DFT results

Formula & Symmetry & Theory & Result \\
\hline
Cl4 F1 Rb2 V1 & No. 123 & r2SCAN+U & total magnetic moment per atom 0.00 Bohr magnetons per atom \\
In2ZrBr6 & I4/m & r2SCAN+rVV10 & volume 31.4 Å³/atom \\